Simulation summary

crystal; symmetry; case; method; remark; result
4H-carborundum; P6_3mc; vanadium substitutional on silicon complexed with a scandium substitutional on silicon, 4H polytype, charge +1, spin 1/2, on the quasi-cubic site of Si and the quasi-cubic site of Si, about C1 symmetry; DD-PBE0 on HSE06 geometries; -; "net spin on all the C atoms 0.86 electrons; net spin on all the Sc atoms 0.10 electrons; net spin on all the Si atoms 0.04 electrons; net spin on all the V atoms -0.01 electrons"
α-aluminium oxide; R-3c; technetium substitutional on aluminum, charge 0, spin 1, about C1 symmetry, nucleus: O with 3 Al at 1.83 to 1.98 Å and 1 Tc at 2.00 Å, 2.0 Å from the atom with the most spin; PBEsol on HSE06 geometries; -; "isotropic ¹⁷O hyperfine coupling a 0.44 MHz; axial ¹⁷O hyperfine coupling b (A∥ = a + 2b) 3.34 MHz; quadrupole coupling eQVzz/h of ¹⁷O 2.58 MHz; net spin on the atom (in its Voronoi cell) 0.097 electrons"
amorphous phase of In-Ga-Zn-O with 10:1:1 cation stoichiometry; -; "10 O atoms (those within 4 Å of the defect) at an O vacancy holding one H (charge +1; as H on metal; the missing O was bonded to 4 In; nearest metals In at 2.1 Å, In at 2.1 Å, In at 2.5 Å, In at 2.9 Å and Zn at 3.7 Å)"; r2SCAN; "not checked against measurements; a learned potential made the glass; without the cell's charged background, about 0.2 eV higher per unit of positive charge"; mean initial-state O 1s binding-energy shift (relative to the same atoms without the defect) 0.15 eV
wurtzite ZnO; P63mc; Ag on Zn's site next to Ga on Zn's site, charge 0, atom: Ag with 4 O at 2.24 to 2.37 Å, part of the defect; r2SCAN; -; Bader charge of Ag (ground state) 0.55 e